DFT results

Crystal	Symmetry	System	Functional	Remark	Result	expt.
Mg$_{2}$InSbN$_{4}$	I-42m	(112) slab	r2SCAN	may be polar	surface energy γ 2.09 J/m²	-
BaPt$_{2}$Au	P6$_{3}$/mmc	-	r2SCAN	-	net magnetization 0.00 μB per atom	-
lead metaantimonate	P-31m	-	r2SCAN+rVV10	-	shear modulus G 49 GPa; modulus of elasticity 127 GPa	-
Rb2Ni3SbO8	P-1	-	r2SCAN+U	-	volume 14.3 Å³ per atom	-
trifluorosulfonium tetrafluoroborate	P31c	-	r2SCAN+rVV10	-	E$_{form}$ -2.37 eV per atom	(SF3)(BF4) (phase not stated): formation enthalpy = -2025 kJ/mol (298 K)
germanium telluride	P6$_{3}$mc	-	r2SCAN+D4	-	E$_{form}$ -0.01 eV per atom	GeTe (R3m): formation enthalpy = -32.64 kJ/mol (298 K)
LiInGaAsS$_{2}$	Imm2	-	r2SCAN	-	calculated energy gap 1.09 eV	-
Li$_{6}$Nb$_{2}$O$_{7}$	P-1	-	r2SCAN+rVV10	-	net magnetization 0.00 μB per atom	-
Sc$_{3}$Hf$_{4}$Ir$_{4}$Pt$_{3}$Sb$_{7}$	Imm2	-	r2SCAN	-	E$_{form}$ -1.15 eV per atom	-
Sc2IrPt	P4/mmm	-	r2SCAN	-	shear modulus G 57 GPa; modulus of elasticity 152 GPa	-
Mg$_{2}$InSbTe$_{2}$	P6$_{3}$mc	-	r2SCAN+rVV10	-	volume 34.0 Å³ per atom	-
Ag$_{2}$CuSbS$_{4}$	I-42m	temperature: 300	Boltzmann equation in r2SCAN	without scattering by electrons	isotropic average of the lattice thermal conductivity at room temperature at the r2SCAN level 0.96 W/m·K; lattice thermal conductivity along the least conductive direction at room temperature (BTE, r2SCAN) 0.71 W/m·K; κ$_{L}$,max/κ$_{L}$,min at room temperature (r2SCAN, BTE) 1.52	-